First-principles data

r2SCAN meta-GGA gives LuScSb2 (R-3m) a density of 7.20 g/cm³, an energy above competing phases of 4 meV/atom, a cohesive energy of 4.52 eV/atom and a states at Fermi level of 0.13 per eV per atom.

r²SCAN+rVV10 predicts that SbOCl (P21/c) has a density of 4.79 g/cm³, an energy above competing phases of 15 meV/atom and a cohesive energy of 3.64 eV/atom.

r2SCAN meta-GGA gives rhombohedral Cu9Cd3GeSb3Se13 (R3) a density of 5.92 g/cm³, an energy above competing phases of 40 meV/atom and a cohesive energy of 3.16 eV/atom.

r2SCAN meta-GGA gives tetragonal Ag2ZnGeS4 (I-42m) a density of 4.67 g/cm³, an energy above competing phases of 30 meV/atom and a cohesive energy of 3.32 eV/atom. As measured, Ag2ZnGeS4 (tetragonal) has a density of 4.6799 g/cm³ (calculated from X-ray lattice parameters).

r²SCAN+rVV10 gives RaTiSe3 (P21) (no spin) a density of 6.34 g/cm³, a cohesive energy of 4.71 eV/atom and a states at Fermi level of 0.031 per eV per atom.

r²SCAN+rVV10 gives cubic As4S3 (P2_13) a density of 3.36 g/cm³, an energy above competing phases of 32 meV/atom and a cohesive energy of 3.18 eV/atom. In the lab, As4S3 (α-dimorphite, Pnma) shows a density of 3.55 g/cm³ (directly measured density).

r2SCAN meta-GGA gives tetragonal La2NdGa3Al2O12 (I4_1/acd) a density of 5.98 g/cm³ and an energy above competing phases of 27 meV/atom.

r2SCAN meta-GGA gives orthorhombic Tb3PS2 (Immm) a density of 7.22 g/cm³, an energy above competing phases of -3 meV/atom and a states at Fermi level of 0.34 per eV per atom.

r²SCAN+rVV10 gives orthorhombic Pt3In2Sb (P2_12_12_1) a density of 13.54 g/cm³, an energy above competing phases of 183 meV/atom, a cohesive energy of 4.77 eV/atom and a states at Fermi level of 0.34 per eV per atom.

r2SCAN meta-GGA predicts that tetragonal ScZrPd6 (P4/mmm) has a density of 10.17 g/cm³, an energy above competing phases of -5 meV/atom, a cohesive energy of 5.17 eV/atom and a states at Fermi level of 0.21 per eV per atom.

r2SCAN meta-GGA predicts that Sn13Ge4 (Fd-3m) has a density of 4.85 g/cm³ and a cohesive energy of 3.32 eV/atom.

r2SCAN meta-GGA predicts that cubic BaTcO3 (Pm-3m) has a density of 7.17 g/cm³ and a cohesive energy of 5.76 eV/atom.

r2SCAN meta-GGA gives rhombohedral Be4B6O12S (R3c) a density of 2.98 g/cm³, an energy above competing phases of 106 meV/atom and a cohesive energy of 6.40 eV/atom.

DFT-LDA gives Pd2Be3B (R-3m) a density of 7.56 g/cm³, an energy above competing phases of 182 meV/atom and a states at Fermi level of 0.23 per eV per atom.

r2SCAN meta-GGA gives monoclinic Y8Pt8O27 (Cm) a density of 8.56 g/cm³, an energy above competing phases of 39 meV/atom and a cohesive energy of 5.84 eV/atom.

r2SCAN meta-GGA predicts that Lu2Sc2SiBiTe2 (C2/m) has a density of 7.45 g/cm³, an energy above competing phases of 15 meV/atom, a cohesive energy of 4.66 eV/atom and a states at Fermi level of 0.31 per eV per atom.